C8H7BaNO5 in P-1 by r2SCAN+rVV10 → layer exfoliation energy 20.2 meV/Å^2, E_exf per atom 30 meV per atom, ionization potential (IP) of the isolated layer 5.62 eV, monolayer electron affinity 2.35 eV
HfNTe in Pmmn, orthorhombic by r2SCAN+rVV10 → layer exfoliation energy 17.6 meV/Å^2, E_exf per atom 41 meV per atom, Fermi-level DOS of the isolated layer 0.26 per eV per atom, work function of the layer 5.74 eV, overall nucleus-to-nucleus thickness of the 2D sheet 6.75 Å
PdInTe4 in C2/m by r2SCAN+rVV10 → layer exfoliation energy 32.3 meV/Å^2, E_exf per atom 163 meV per atom, exfoliation energy E_exf with the layer frozen at its bulk geometry 45.1 meV/Å^2, exfoliation energy for a more favorable stacking order 36.3 meV/Å^2, Fermi-level DOS of the isolated layer 0.22 per eV per atom
YAt3 in C2/m by r2SCAN+rVV10 → layer exfoliation energy 12.3 meV/Å^2, E_exf per atom 77 meV per atom, exfoliation energy for a more favorable stacking order 12.9 meV/Å^2
CaMgSbI in R-3m, rhombohedral by r2SCAN+rVV10 → layer exfoliation energy 11.0 meV/Å^2, E_exf per atom 25 meV per atom, ionization potential (IP) of the isolated layer 5.44 eV
UTe2I2 in C2/m, monoclinic by r2SCAN+rVV10 → layer exfoliation energy 14.6 meV/Å^2, E_exf per atom 79 meV per atom, ionization potential (IP) of the isolated layer 5.63 eV
Ba6RhAu in C2/m, monoclinic by r2SCAN+rVV10 → layer exfoliation energy 36.5 meV/Å^2, E_exf per atom 266 meV per atom, Fermi-level DOS of the isolated layer 0.87 per eV per atom, work function of the layer 2.33 eV, overall nucleus-to-nucleus thickness of the 2D sheet 4.21 Å
LiClO2 in P4_2/ncm, tetragonal by r2SCAN+rVV10 → layer exfoliation energy 18.2 meV/Å^2, E_exf per atom 51 meV per atom, ionization potential (IP) of the isolated layer 5.49 eV, monolayer electron affinity 1.55 eV, overall nucleus-to-nucleus thickness of the 2D sheet 3.78 Å
ordered TbSI0.5Br0.5 in Pmm2, orthorhombic by r2SCAN+rVV10 (remark: 4f levels left out) → layer exfoliation energy 12.4 meV/Å^2, E_exf per atom 46 meV per atom, ionization potential (IP) of the isolated layer 6.96 eV, monolayer electron affinity 3.79 eV, overall nucleus-to-nucleus thickness of the 2D sheet 6.47 Å
In2GaF5 in I4mm by r2SCAN+rVV10 → layer exfoliation energy 26.3 meV/Å^2, E_exf per atom 112 meV per atom, exfoliation energy E_exf with the layer frozen at its bulk geometry 38.1 meV/Å^2, exfoliation energy for a more favorable stacking order 29.2 meV/Å^2
CrTaSe4 in P2/m by r2SCAN+rVV10 → layer exfoliation energy 19.6 meV/Å^2, E_exf per atom 70 meV per atom, exfoliation energy for a more favorable stacking order 21.0 meV/Å^2, Fermi-level DOS of the isolated layer 0.14 per eV per atom, band overlap energy of an isolated layer 0.24 eV
AuAlTe2 in Cc, monoclinic by r2SCAN+rVV10 → layer exfoliation energy 16.7 meV/Å^2, E_exf per atom 85 meV per atom, ionization potential (IP) of the isolated layer 5.25 eV, monolayer electron affinity 3.24 eV
CrPSe3S in C2/m, monoclinic by r2SCAN+rVV10 → layer exfoliation energy 17.8 meV/Å^2, E_exf per atom 63 meV per atom, ionization potential (IP) of the isolated layer 5.60 eV, monolayer electron affinity 4.66 eV
ZrSe2S in P21/m by r2SCAN+rVV10 → layer exfoliation energy 18.5 meV/Å^2, E_exf per atom 46 meV per atom, exfoliation energy for a more favorable stacking order 20.4 meV/Å^2, ionization potential (IP) of the isolated layer 5.54 eV, monolayer electron affinity 4.58 eV
Bi2GeTe4 in R-3m, rhombohedral by r2SCAN+rVV10 → layer exfoliation energy 18.7 meV/Å^2, E_exf per atom 44 meV per atom, ionization potential (IP) of the isolated layer 5.35 eV
IrV3Te8 in C2/m, monoclinic by r2SCAN+rVV10 → layer exfoliation energy 21.5 meV/Å^2, E_exf per atom 82 meV per atom, exfoliation energy for a more favorable stacking order 21.7 meV/Å^2, work function of the layer 5.05 eV, overall nucleus-to-nucleus thickness of the 2D sheet 3.78 Å
ZrNAt in Pmmn, orthorhombic by r2SCAN+rVV10 → layer exfoliation energy 17.2 meV/Å^2, E_exf per atom 45 meV per atom, ionization potential (IP) of the isolated layer 5.44 eV
Ta3TeI7 in P6_3mc, hexagonal by r2SCAN+rVV10 → layer exfoliation energy 17.9 meV/Å^2, E_exf per atom 82 meV per atom, electrostatic potential step across the monolayer 0.72 eV, overall nucleus-to-nucleus thickness of the 2D sheet 3.98 Å
Ga2Te5 in Cc, monoclinic by r2SCAN+rVV10 → layer exfoliation energy 18.2 meV/Å^2, E_exf per atom 87 meV per atom, ionization potential (IP) of the isolated layer 5.14 eV, monolayer electron affinity 3.99 eV
GeSbS in Pnna, orthorhombic by r2SCAN+rVV10 → layer exfoliation energy 14.4 meV/Å^2, E_exf per atom 66 meV per atom, exfoliation energy for a more favorable stacking order 15.2 meV/Å^2, ionization potential (IP) of the isolated layer 5.91 eV
BaSr2Zn2Si2 in R-3m, rhombohedral by r2SCAN+rVV10 → layer exfoliation energy 54.2 meV/Å^2, E_exf per atom 124 meV per atom, Fermi-level DOS of the isolated layer 0.34 per eV per atom, work function of the layer 3.09 eV, net moment μ_net of the free-standing layer 1.83 μB per formula unit
Sr4Pt in Cmce, orthorhombic by r2SCAN+rVV10 → layer exfoliation energy 49.1 meV/Å^2, E_exf per atom 295 meV per atom, Fermi-level DOS of the isolated layer 0.89 per eV per atom, work function of the layer 2.62 eV, overall nucleus-to-nucleus thickness of the 2D sheet 4.83 Å
ZrTe5 in Cmcm, orthorhombic by r2SCAN+rVV10 → layer exfoliation energy 16.5 meV/Å^2, E_exf per atom 76 meV per atom, work function of the layer 4.48 eV, overall nucleus-to-nucleus thickness of the 2D sheet 5.36 Å, basal spacing of the crystal 7.40 Å
LiBiI4 in P2/m, monoclinic by r2SCAN+rVV10 → layer exfoliation energy 11.8 meV/Å^2, E_exf per atom 63 meV per atom, exfoliation energy for a more favorable stacking order 12.9 meV/Å^2
MnNb2S6 in C2/m, monoclinic by r2SCAN+rVV10 → layer exfoliation energy 21.5 meV/Å^2, E_exf per atom 70 meV per atom, ionization potential (IP) of the isolated layer 5.94 eV, monolayer electron affinity 5.75 eV
SbOSe in C2, monoclinic by r2SCAN+rVV10 → layer exfoliation energy 22.2 meV/Å^2, E_exf per atom 110 meV per atom, ionization potential (IP) of the isolated layer 5.32 eV
CaNi in P6_3/mmc, hexagonal by r2SCAN+rVV10 → layer exfoliation energy 55.8 meV/Å^2, E_exf per atom 185 meV per atom, Fermi-level DOS of the isolated layer 0.66 per eV per atom, work function of the layer 3.02 eV, net moment μ_net of the free-standing layer 0.36 μB per formula unit
Mo2SBr2 in Cmcm, orthorhombic by r2SCAN+rVV10 → layer exfoliation energy 15.3 meV/Å^2, E_exf per atom 41 meV per atom, ionization potential (IP) of the isolated layer 5.06 eV, monolayer electron affinity 3.84 eV, overall nucleus-to-nucleus thickness of the 2D sheet 6.30 Å
CoVSe3 in Ama2, orthorhombic by r2SCAN+rVV10 → layer exfoliation energy 13.0 meV/Å^2, E_exf per atom 27 meV per atom, exfoliation energy for a more favorable stacking order 23.8 meV/Å^2, ionization potential (IP) of the isolated layer 5.50 eV
IrTe2 in P-3m1, trigonal by r2SCAN+rVV10 → layer exfoliation energy 47.7 meV/Å^2, E_exf per atom 214 meV per atom, Fermi-level DOS of the isolated layer 0.81 per eV per atom, work function of the layer 5.13 eV, overall nucleus-to-nucleus thickness of the 2D sheet 2.95 Å
LiBNH5 in Pbca, orthorhombic by r2SCAN+rVV10 → layer exfoliation energy 19.2 meV/Å^2, E_exf per atom 21 meV per atom, ionization potential (IP) of the isolated layer 5.15 eV, monolayer electron affinity 0.69 eV
Ba4RhO in P2/m, monoclinic by r2SCAN+rVV10 → layer exfoliation energy 42.5 meV/Å^2, E_exf per atom 218 meV per atom, exfoliation energy for a more favorable stacking order 43.6 meV/Å^2, Fermi-level DOS of the isolated layer 0.75 per eV per atom, work function of the layer 2.89 eV